Within PET-OMat-S (machine-learned potential), AgN2P (I-42d) is found to have a lowest optical phonon at the zone centre (negative if imaginary) of 93.10 cm⁻¹, a mean lattice thermal conductivity at 300 K of 10.72 W/(m K), a lattice thermal conductivity across the c axis at 300 K of 10.69 W/(m K), a lattice thermal conductivity along the c axis at 300 K of 10.78 W/(m K) and a mean lattice thermal conductivity at 300 K with a single isotope of each element of 10.77 W/(m K).